{"formula": "Sc6FeSb2", "sg": "P-62m", "xc": "r²SCAN, with a core hole", "mean Sc 2p3/2 BE (with core hole) [eV]": 398.36, "span of 2p3/2 XPS binding energies over all scandium sites [eV]": 0.39}